- gaseous OsH, name: osmium monohydride: ωB97M-V//ωB97X-D3(BJ) (remark: a ground state's spin is unsure) Os 5d share of the extra electron's orbital in the relaxed anion 98 %, root-mean-square radius of the extra electron's orbital in the relaxed anion 1.2 Å